We ran HSE06 on substitutional S on the Se site in Zn7MgSe8 (F-43m, no. 216) (site 16e of an ordered alloy, neighbours 3×Zn and 1×Mg, ⟨d⟩ = 2.47 Å, all Δμ = 0 (elemental references)) (remark: not checked against measurements) and found that its defect formation energy E^f for a mid-gap Fermi level is -0.25 eV, its most stable charge state with the Fermi level at midgap is 0.00 e and its E_f(q = 0, EF = E_VBM) is -0.25 eV.
When F in an interstitial position in luzonite AlGa3As4 (ordered alloy, chemical potentials referenced to the elemental phases) is calculated with rev-vdW-DF2 with HSE06 band edges (remark: a lower state may be missing; not checked against measurements), the defect formation energy E^f for a mid-gap Fermi level is -2.76 eV and the most stable charge state with the Fermi level at midgap is -1 e.
We ran rev-vdW-DF2 with HSE06 band edges on substitutional Er on the Bi site in BiSbTe3 (P2/m, no. 10) (ordered alloy, chemical potentials referenced to the elemental phases) (remark: an unsure finite-size correction; the guest's 4f shell is frozen; not checked against measurements) and found that its defect formation energy E^f for a mid-gap Fermi level is -2.68 eV and its most stable charge state with the Fermi level at midgap is 0.00 e.
When Pd in an interstitial position in cadmoselite (cadmium selenide) (chemical potentials referenced to the elemental phases) is calculated with rev-vdW-DF2 with HSE06 band edges (remark: a lower state may be missing; not checked against measurements), the defect formation energy E^f for a mid-gap Fermi level is 1.15 eV and the most stable charge state with the Fermi level at midgap is 0.00 e.
We ran rev-vdW-DF2 with HSE06 band edges on substitutional Cd on the Mg site in magnesium aluminate spinel (Fd-3m, no. 227) (chemical potentials referenced to the elemental phases) (remark: not checked against measurements) and found that its defect formation energy E^f for a mid-gap Fermi level is 4.21 eV and its most stable charge state with the Fermi level at midgap is 0.00 e.
We ran HSE06 on Ca on Zn's site in Zn4SeS3 (P-43m) (an ordered alloy, with the pure elements as reservoirs) (remark: not checked against measurements) and found that its defect formation energy E^f for a mid-gap Fermi level is -1.35 eV, its most stable charge state with the Fermi level at midgap is 0.00 e and its E_f(q = 0, EF = E_VBM) is -1.35 eV.
We ran r²SCAN with HSE06 band edges + a polaron self-interaction correction on substitutional K on the B site in cubic boron nitride (chemical potentials referenced to the elemental phases) (remark: not converged with the cell's size; not checked against measurements) and found that its defect formation energy E^f for a mid-gap Fermi level is 16.42 eV and its most stable charge state with the Fermi level at midgap is -1 e.
We ran r²SCAN+rVV10 with HSE06 band edges on substitutional Ca on the In site in AlIn3As4 (P-43m, no. 215) (ordered alloy, chemical potentials referenced to the elemental phases) (remark: not checked against measurements) and found that its defect formation energy E^f for a mid-gap Fermi level is -0.26 eV and its most stable charge state with the Fermi level at midgap is -1 e.
When substitutional Er on the In site in Al3InAs4 (P-43m, no. 215) (ordered alloy, chemical potentials referenced to the elemental phases) is calculated with HSE06 (remark: the guest's 4f shell is frozen; not checked against measurements), the defect formation energy E^f for a mid-gap Fermi level is -0.83 eV, the most stable charge state with the Fermi level at midgap is 0.00 e and the E_f(q = 0, EF = E_VBM) is -0.83 eV.
We ran HSE06 on Au in an interstitial position in lead zirconate (PbZrO3) (Pbam, no. 55) (chemical potentials referenced to the elemental phases) (remark: a lower state may be missing; not checked against measurements) and found that its defect formation energy E^f for a mid-gap Fermi level is 3.01 eV, its most stable charge state with the Fermi level at midgap is 1 e, its E_f(q = +3, EF = E_VBM) is -1.37 eV, its E_f(q = +1, EF = E_VBM) is 1.05 eV and its E_f(q = -1, EF = E_VBM) is 6.71 eV.
When Ni in an interstitial position in α-quartz germanium dioxide (chemical potentials referenced to the elemental phases) is calculated with r²SCAN with HSE06 band edges (remark: a lower state may be missing; an unsure finite-size correction; not checked against measurements), the defect formation energy E^f for a mid-gap Fermi level is 0.44 eV and the most stable charge state with the Fermi level at midgap is 2 e.
We ran HSE06 on substitutional Ni on the Y site in trigonal yttrium oxyfluoride (chemical potentials referenced to the elemental phases) (remark: a hybrid suits this metal reservoir poorly; not checked against measurements) and found that its defect formation energy E^f for a mid-gap Fermi level is 7.20 eV, its most stable charge state with the Fermi level at midgap is -1 e, its E_f(q = +3, EF = E_VBM) is 5.88 eV, its E_f(q = +2, EF = E_VBM) is 6.34 eV, its E_f(q = 0, EF = E_VBM) is 8.51 eV and its E_f(q = -1, EF = E_VBM) is 10.52 eV.